compound, symmetry, system, method, result
Sr₂Zn₂As₃ (strontium zinc arsenide), "C2/m, monoclinic", "substitutional Ga impurity at the Zn site (site 1 of 2), 1 in 12", r2SCAN, lattice parameter a 16.21 Å; b 4.297 Å; c lattice constant 11.98 Å; average nearest-neighbor distance at the 4-coordinate dopant site 2.539 Å; change in cell volume per atom 0.377 %
Fr₂GeP₂, "Ibam, orthorhombic", "substitutional Nb impurity at the Ge site, 10% Nb", HSE06, lattice parameter a 7.796 Å; b 14.63 Å; c lattice constant 6.418 Å; average nearest-neighbor distance at the 4-coordinate dopant site 2.427 Å; change in cell volume per atom 0.357 %
BaYZn2Ge2, P63/mmc, -, r2SCAN, lattice parameter a 4.252 Å; c lattice constant 18.11 Å
chalcopyrite CdGeAs₂, -, "substitutional Ag impurity at the Ge site, 1 in 8", r2SCAN, lattice parameter a 5.960 Å; c lattice constant 11.44 Å; average nearest-neighbor distance at the 4-coordinate dopant site 2.525 Å; change in cell volume per atom 0.567 %